First-principles data

According to HSE06 on r²SCAN geometries, an In atom (bonded to 6 O; 3.16 Å from the defect) at an O vacancy holding two H (charge +2; as one H on metal and a hydroxyl; the missing O was bonded to 3 In and 1 Zn; nearest metals In at 2.0 Å, In at 2.3 Å, In at 2.4 Å, Zn at 2.4 Å and Zn at 3.0 Å) in InGaZnO4 (amorphous) (remark: such values missed their lab check, which had only other elements; a learned potential made the glass) has a ¹¹⁵In nuclear quadrupole coupling constant (C_Q) of -149 MHz.